First-principles data

r2SCAN meta-GGA gives Be2Zn2STe3 [R3m] a reciprocal of the direction-averaged inverse hole effective mass of 0.324 m₀, a G<sub>Hill</sub> of 34.73 GPa, a VRH Young's modulus of 87.20 GPa, an elastic stiffness constant C<sub>11</sub> of 109.7 GPa and an elastic stiffness constant C<sub>12</sub> of 34.29 GPa. DFT-LDA predicts that monoclinic TlNbOBr<sub>4</sub> [C2, no. 5] (+1.6% biaxial strain in the (010) plane) has a reciprocal of the direction-averaged inverse hole effective mass of 0.550 m₀.